Calculated properties

| crystal | case | method | remark | electron injection barrier shift (positive = EWF increase) [eV] |
|---|---|---|---|---|
| N vacancy in a stack of monoclinic HfO2(010) between TiN(001) electrodes with 7.5 more O per nm² | located in the electrode at a distance of 4.4 Å from interface #1, CN = 6 (Ti), areal concentration 9.4×10¹³ cm⁻² | DFT-PBEsol | one site in one model; only its sign was checked against measurements | -0.01 |